Calculated properties

According to DFT-PBEsol, Br1 Cl1 H2 K4 (space group P2/m, no. 10) has an electron effective mass of 0.47 electron masses.
According to AM05, Mg1 O4 Te1 (space group I$\bar{4}$, no. 82) has an electron effective mass of 0.78 electron masses.
According to DFT (r2SCAN), Ca2YAgSe4 (space group P2/m) has an electron effective mass of 0.46 electron masses.
At the LAK level, sodium orthovanadate (space group P$\bar{4}$3m, no. 215) (remark: doubtful) shows an electron effective mass of 3.00 electron masses.
According to N12, I4 K1 Pb1 Tl1 (space group Cm, no. 8) has an electron effective mass of 0.42 electron masses.
According to DFT-PBEsol, Cd1 Cs1 K1 O2 (space group C2/m, no. 12) has an electron effective mass of 0.30 electron masses.
According to hybrid DFT (HSE06), Al2 Ga1 N5 Sc2 (space group R3m, no. 160) has an electron effective mass of 0.46 electron masses.
At the mBJ level, Au2 Cs2 Hf1 S1 Se3 (space group P1, no. 1) shows an electron effective mass of 0.35 electron masses.
According to r2SCAN+D4, Mg1 Se6 Sr5 (space group C2/m, no. 12) (remark: doubtful) has an electron effective mass of 0.41 electron masses.
At the PBEsol+D3(BJ) level, P2 Sr1 Zn2 (space group P$\bar{3}$m1, no. 164) shows an electron effective mass of 0.32 electron masses.
At the r2SCAN+D3(BJ) level, ordered CaI$_{0.5}$Cl$_{1.5}$ (space group Cm, no. 8) (remark: doubtful) shows an electron effective mass of 1.28 electron masses.
According to hybrid DFT (HSE06), Be1 Cd6 Se1 Te6 (space group R3m, no. 160) has an electron effective mass of 0.13 electron masses.